{"compound": "SnGeTeSe", "space_group": "P1", "method": "WC", "remark": "doubtful: it includes the strain energy of another functional's geometry", "mixing energy relative to SnGeTe2 and SnGeSe2 in the Pm structure [meV atom⁻¹]": 18.05}
{"compound": "Sn2Ge2Te3Se", "space_group": "Cm", "method": "DFT (PBE)", "mixing energy relative to SnGeTe2 and SnGeSe2 in the Pm structure [meV atom⁻¹]": 4.364, "highest zone-center phonon frequency of the computed cell [cm-1]": 168.7}